We ran hybrid DFT (HSE06) on an O vacancy in amorphous In2O3 (in cells of 150 atoms) (remark: a learned potential made the glass; probably too shallow; leaves out levels buried in the valence band; some of its traps are shallow in r2SCAN, and may ionise in a larger cell) and found that its standard deviation over sites of the occupied Kohn-Sham defect level, charge 0 is 0.33 eV. We ran rev-vdW-DF2 on interstitial fluorine just below the niobium (110) surface (1.6 F atoms/nm², most stable site up to 2.15 Å deep) (remark: this method missed its lab check on pure metals) and found that its energy of absorption per F atom from HF gas, releasing ½ H$_2$ gas (negative for exothermic uptake) is 1.65 eV and its energy difference ΔE with respect to F at the surface adsorption site is 3.70 eV. When Ti at the Ir(111)/TiN(001) coincidence interface (one solute atom per 1.02 nm², matched at 16:11 surface cells, rotated by 4.3°, TiN strained by 3.6% and 0.3%) is calculated with DFT-PBEsol (remark: the same calculation in r2SCAN missed its lab check; an idealized interface, with no sites tried inside the TiN), the Rice-Wang strengthening energy per solute atom (positive = strengthening, negative = embrittling), solute remaining on the TiN surface is 4.78 eV. When V_O near the interface of SiO$_2$ on Si$_{0.75}$Ge$_{0.25}$(110), Si$_{0.75}$Ge$_{0.25}$ lattice-matched in plane to Si (5.1 Å into the amorphous SiO2 from interface 1, at a site bonded to 2 Si, Fermi level at the VBM of Si0.75Ge0.25, against O2 molecules) is calculated with hybrid DFT (HSE06) (remark: one site in one model; its rebonding leaves an atom further out short of a bond; the defect moves or rebonds away from this site; not converged with the cell's size; not checked against measurements), the ΔE$_f$, charge state +2 is 6.61 eV. When the etch step (*O)2SiF2 + HF(g) + NH3(g) → (*O)SiF3 + *OH + NH3(g) (HF breaking the Si-O back bond, with NH3 as the proton's relay) on OH-covered SiO$_2$ (0001) surface (α-quartz model) with 9.7 silanediol-type hydroxyls per nm², counted as OH (1.44 nm² cell) is calculated with HSE06-D3(BJ)//r²SCAN+rVV10 (remark: r2SCAN+rVV10 missed its lab check on barriers; a barrierless path may exist; a better way to the gas may need less; a higher saddle may lie on the way; the saddle covers only a later part of the step), the effective activation energy E$_a$,eff (largest uphill climb from any state to a later one, desorption included) is 1.58 eV. We ran r²SCAN on r²SCAN+rVV10 geometries on a surface F atom (bonded to Al; 0.1 Å below the adsorbate-free surface's top heavy atom; one of 3 alike) beside intact adsorbed HBr on AlN(0001), with three F for every four top Al atoms (coverage 1.00 per nm²) (remark: the slab has an unscreened polarization field; at best metastable, as a reacted form is lower; a bond of the surface opens) and found that its Bader charge on F in the ground state is -0.85 e, its final-state partial charge on F from Bader analysis, including the charge of the core hole is -0.01 e and its full span of initial-state F 1s XPS shifts within the set of like atoms (highest − lowest) is 0.50 eV. We ran DFT (r2SCAN) on V on Si's site at the C core of the basal 90° Shockley partial in SiC [P63mc] (4H polytype, Burgers vector 1/3⟨1-100⟩, line along ⟨11-20⟩, glide plane (0001), core structure: glide set, with the single-period reconstruction, one defect per 12.3 Å of line) and found that its d$_{NN}$(V), bulk, q = 0 is 1.96 angstrom, its Löwdin charge of V in the bulk, charge state 0 is 1.13 e, its local magnetic moment of V in the bulk host, charge state 0 (Hirshfeld partitioning) is 0.92 μ_B and its V$_{rel}$ in bulk (charge state 0) is 3.9 Å3. When an O atom (bonded to 3 In; 3.60 Å from the defect) at an O vacancy (charge 0; the missing O was bonded to 2 In, 1 Ga and 1 Zn; nearest metals In at 1.7 Å, In at 1.9 Å, Zn at 2.6 Å, Ga at 3.2 Å and Ga at 3.3 Å) in amorphous In-Ga-Zn-O (In:Ga:Zn = 5:1:3) is calculated with LAK on r²SCAN geometries (remark: such values missed their lab check; a learned potential made the glass), the C_Q(¹⁷O) is 4.73 MHz.